Simulation summary

Q: What does binary-encounter-Bethe (BEB) theory on Hartree-Fock orbitals with an ωB97M-V threshold give for gaseous HfOCl (name: chlorooxohafnium) (remark: not checked against measurements; Hartree-Fock's electronic state may differ from DFT's)?
A: The 8 eV total electron ionisation (EI) cross-section is 0.0426 Å², the 10 eV total electron ionisation (EI) cross-section is 0.421 Å², the 12 eV total electron ionisation (EI) cross-section is 0.751 Å², the 15 eV total electron ionisation (EI) cross-section is 1.88 Å², the 20 eV total electron ionisation (EI) cross-section is 4.03 Å² and the 30 eV total electron ionisation (EI) cross-section is 6.56 Å².

Task: estimate the r2SCAN+rVV10 result for the band of the Si-Si stretch of SiH bonded to two Cl and Si (mixed with the motion of the slab's own bonds; symmetric Si-Cl stretch of Cl bonded to Si; one mode per cell) at the reacting site after the step SiH2Cl2(g) → SiHCl2* + H* (at the two atoms of one dimer (bare Si and bare Si)) on clean Si0.5Ge0.5(001)-2×1 (2.5 nm² cell) (remark: the product may have lower forms).
Answer: ν̃_harm 448 cm^-1

Task: estimate the r2SCAN+rVV10 result for AlCl3 adsorbed on a free monolayer of h-BN (coverage 0.74 per nm², intact).
Answer: total Bader charge summed over the adsorbate atoms, net of nuclear charge -0.01 e and vacuum level shift upon adsorption 1.08 eV

Task: estimate the r2SCAN+rVV10 result for Cu(100)-supported Sn2 cluster (lowest form found, unreacted with the surface) (remark: this method missed its lab check).
Answer: −E_form per atom of the adsorbed cluster, relative to isolated adatoms (positive = stable) 0.07 eV, energy to remove one atom from the cluster as an isolated adatom 0.13 eV and average energy per atom needed to remove all atoms of the cluster from the surface to vacuum as free atoms 4.09 eV